DFT results

Formula, Case, Theory, Remark, Result
a free-standing (010) film of 6 cation layers cut from polar orthorhombic (Pca21) HfO2, "polar axis c, with 1 NH3 taken up on each face per 26 Å² cell", HSE06 on r2SCAN+rVV10 geometries, not checked against measurements, "γ_surf (mean of both faces, relative to the crystal and free NH3 at 0 K) 1.13 J m⁻²; energy with respect to the bulk monoclinic (P21/c) phase and isolated NH3 at 0 K 381.2 meV per cation; energy of the uncleaved crystal above the bulk monoclinic phase (space group P21/c) 72.4 meV per cation; ΔE_ads per NH3 vs. the bare slab (exothermic if negative) -1.315 eV"
reaction of Si(CH3)2(OSiH3)2 with HF in water to give SiF(CH3)2(OSiH3) and SiH3(OH), "undissociated solutes at 1 mol L⁻¹ in pure water, no explicit solvent molecules", LC-ωPBE-D3(BJ)/SMD//B3LYP-D4, checked against only a few measurements; the continuum hydrates HF too weakly, Gibbs free energy of reaction at 25 °C -29.4 kJ/mol